Calculated properties

compound; case; functional; remark; result
otherwise hydrogen-terminated Ge(110) surface; reaction Cl* + H* → HCl(g) (recombinative desorption) at two bonded surface atoms (Ge-Cl and Sn-H), 1.36 nm² simulation cell; r²SCAN+rVV10; -; "R(Cl-H) in the transition-state geometry, new bond 1.57 angstrom; d(Sn–H) at the TS (bond cleaved) 2.06 angstrom; d(Ge–Cl) at the TS (bond cleaved) 2.49 angstrom; lower bound on the imaginary frequency of the transition state 729 cm⁻¹"
Si(111)-2×2 with adatoms, otherwise clean; reaction Cl* + H* → HCl(g) (recombinative desorption) at an adatom and the nearest rest atom (Si-Cl and Ge-H), 1.54 nm² simulation cell; r²SCAN+rVV10; -; "R(Cl-H) in the transition-state geometry, new bond 1.51 angstrom; d(Ge–H) at the TS (bond cleaved) 1.88 angstrom; d(Si–Cl) at the TS (bond cleaved) 2.84 angstrom; lower bound on the imaginary frequency of the transition state 269 cm⁻¹"
Ge(111)-2×2 with adatoms, otherwise clean; reaction Cl* + H* → HCl(g) (recombinative desorption) at an adatom and the nearest rest atom (Ge-Cl and Ge-H), 1.66 nm² simulation cell; r²SCAN+rVV10; -; "R(Cl-H) in the transition-state geometry, new bond 1.56 angstrom; d(Ge–H) at the TS (bond cleaved) 1.82 angstrom; d(Ge–Cl) at the TS (bond cleaved) 2.85 angstrom; lower bound on the imaginary frequency of the transition state 341 cm⁻¹"
amorphous Al2O3 with a surface F coverage of 7.2 nm⁻²; etch step HCl(g) → Cl (on 1 Al) + H (on 1 O) (HCl splitting its H-Cl bond, starting over Al and O), lateral cell size: 1.11 nm²; r²SCAN+rVV10; "one patch of a glass that a learned potential made; the surface is metastable, as it has a lower form"; "scissile Cl–H bond length in the transition structure 1.45 angstrom; lower bound on the imaginary frequency of the transition state 509 cm⁻¹"
otherwise H-passivated Si(001) 2×1 strained +1.5% in plane; reaction Cl* + H* → HCl(g) (recombinative desorption) with one atom from each of two neighbouring top atoms that aren't dimerised (SiH-Cl and SiH-H), 2.44 nm² simulation cell; r²SCAN+rVV10; -; "R(Cl-H) in the transition-state geometry, new bond 1.92 angstrom; d(Si–H) at the TS (bond cleaved) 1.71 angstrom; d(Si–Cl) at the TS (bond cleaved) 3.16 angstrom; lower bound on the imaginary frequency of the transition state 612 cm⁻¹"